1. Mg$_{5}$Sc$_{4}$(1 1 0) [I4/mmm, No. 139], t$_{film}$ = 13.3 Å: r2SCAN average nearest-neighbour interatomic distance 3.068 Å, height difference between the highest and lowest nuclei in the film 10.87 Å, separation of the closest pair of atoms 3.009 Å
2. Ru$_{4}$AuAl$_{5}$(1 1 0) [P4/mmm, No. 123], t$_{film}$ = 4.3 Å: PBEsol electron work function 4.76 eV